## AlSbSe4 in C2/m
r2SCAN+rVV10 results
centroid of the phonon DOS: 156 cm⁻¹
Debye temperature from the mean lattice vibrational frequency: 299 K
largest phonon DOS gap: 0 cm⁻¹
phonon zero-point energy EZP: 29.0 meV per atom
isochoric specific heat capacity (298 K): 0.305 J/(g K)

## BiPO4 in P21/m
DFT (r2SCAN) results
vibrational frequency with the highest IR intensity: 957 cm⁻¹
intensity of the strongest IR band: 1404 km/mol
ΣI_IR: 6016 km/mol
highest LO frequency of the IR-active modes: 1164 cm⁻¹

## Li4MoO5 in P-1, electrons as charge carriers
HSE06 with spin–orbit coupling results
absolute Seebeck coefficient S(T = 600 K) at doping level N = 1e+18 cm⁻³: -784 μV/K
absolute Seebeck coefficient S(T = 600 K) at doping level N = 1e+19 cm⁻³: -585 μV/K
absolute Seebeck coefficient S(T = 600 K) at doping level N = 1e+20 cm⁻³: -387 μV/K
absolute Seebeck coefficient S(T = 600 K) at doping level N = 1e+21 cm⁻³: -189 μV/K

## CoRu3 in P-6m2
DFT (r2SCAN) results
sum of the 0 K compliance matrix elements S11 and S12: 1.64 1/TPa
compliance coefficient S13 (0 K): -0.49 1/TPa
compliance coefficient S33 (0 K): 2.19 1/TPa

## Li3BS3 in Pnma, holes
r2SCAN with spin–orbit coupling results
absolute Seebeck coefficient S(T = 900 K) at doping level N = 1e+18 cm⁻³: 786 μV/K
absolute Seebeck coefficient S(T = 900 K) at doping level N = 1e+19 cm⁻³: 587 μV/K
absolute Seebeck coefficient S(T = 900 K) at doping level N = 1e+20 cm⁻³: 389 μV/K
absolute Seebeck coefficient S(T = 900 K) at doping level N = 1e+21 cm⁻³: 192 μV/K

## CaAlSiH in P3m1
DFT (r2SCAN) results
Ca root mean square displacement (1D RMSD) at 0 K: 0.056 angstrom
Al root mean square displacement (1D RMSD) at 0 K: 0.053 angstrom
Si root mean square displacement (1D RMSD) at 0 K: 0.054 angstrom
H root mean square displacement (1D RMSD) at 0 K: 0.140 angstrom

## Gd3FeAlS7 in P63
hybrid DFT (HSE06) results
high-frequency dielectric constant: 6.42
index of refraction: 2.53
n_max − n_min: 0.018
sub-bandgap reflectance: 0.189
electronic part of the polarisability (αel): 38.6 Å³ per formula unit

## Ba3MnSb2O9 in P-3m1, for T = 600 K
r2SCAN+U results
frequency below which phonons contribute 50% of κL in 100 nm grains: 73 cm⁻¹
frequency below which phonons contribute 90% of κL in 100 nm grains: 321 cm⁻¹